Simulation summary

wurtzite AlN, Cd atom occupying an Al lattice site, charge 0, spin 1/2, about C3v symmetry, nucleus: Al with 4 N at 1.89 to 1.90 Å, 2.8 Å from the atom with the most spin
functional: DD-PBE0 on HSE06 geometries
quadrupole coupling constant C<sub>Q</sub>(²⁷Al): 1.39 MHz
spin-up minus spin-down electron count in the atom's Voronoi cell: -0.003 electrons

α-Al<sub>2</sub>O<sub>3</sub>, complex of a Si atom occupying an Al lattice site and a N atom occupying an O lattice site, charge +1, spin 1/2, about C1 symmetry, nucleus: Al with 5 O at 1.82 to 1.99 Å and 1 N at 2.16 Å, 2.16 Å from the atom with the most spin
functional: PBEsol on HSE06 geometries
quadrupole coupling constant C<sub>Q</sub>(²⁷Al): 3.57 MHz
spin-up minus spin-down electron count in the atom's Voronoi cell: 0.014 electrons